Simulation summary

* reaction 1/2 [Cu(iPr-amd)]2(g) + 1/2 Al(C2H5)3(g) → Cu(s) + 1/2 Al(iPr-amd)(C2H5)2(g) + 1/2 HiPr-amd(g) + 1/2 C2H4(g), HiPr-amd: N,N'-diisopropylacetamidine, iPr-amd: N,N'-diisopropylacetamidinate: optB88-vdW//rev-vdW-DF2 (remark: this method missed its lab check, putting depositions too far uphill) electronic contribution to the reaction energy -0.92 eV, reaction Gibbs energy at 200 °C with all gaseous species at partial pressures of 1 bar -1.34 eV, reaction Gibbs energy at 300 °C with all gaseous species at partial pressures of 1 bar -1.43 eV, reaction Gibbs energy at 400 °C with all gaseous species at partial pressures of 1 bar -1.51 eV
* the reaction Co(acac)3(g) + 2 SiH4(g) → CoSi2(s) + 9/2 C2H2(g) + 6 CO(g) + 10 H2(g), acac: acetylacetonate: RPBE//rev-vdW-DF2 (remark: this method missed its lab check, putting depositions too far uphill) electronic contribution to the reaction energy 16.32 eV, reaction Gibbs energy at 200 °C with all gaseous species at partial pressures of 1 bar 2.09 eV, reaction Gibbs energy at 300 °C with all gaseous species at partial pressures of 1 bar -0.40 eV, reaction Gibbs energy at 400 °C with all gaseous species at partial pressures of 1 bar -2.91 eV
* the reaction Ru(C6H6)(chd)(g) + 6 NH3(g) → Ru(s) + C6H6(g) + 6 HCN(g) + 10 H2(g), chd: 1,3-cyclohexadiene: rev-vdW-DF2 (remark: this method missed its lab check, putting depositions too far uphill) electronic contribution to the reaction energy 11.86 eV, reaction Gibbs energy at 200 °C with all gaseous species at partial pressures of 1 bar 3.05 eV, reaction Gibbs energy at 300 °C with all gaseous species at partial pressures of 1 bar 1.70 eV, reaction Gibbs energy at 400 °C with all gaseous species at partial pressures of 1 bar 0.32 eV
* reaction Ir(acac)3(g) + 11 HCOOH(g) → Ir(s) + 2 CO2(g) + 24 CO(g) + 43/2 H2(g), acac: acetylacetonate: optB88-vdW//rev-vdW-DF2 (remark: this method missed its lab check, putting depositions too far uphill) electronic contribution to the reaction energy 29.26 eV, reaction Gibbs energy at 200 °C with all gaseous species at partial pressures of 1 bar 0.03 eV, reaction Gibbs energy at 300 °C with all gaseous species at partial pressures of 1 bar -4.87 eV, reaction Gibbs energy at 400 °C with all gaseous species at partial pressures of 1 bar -9.80 eV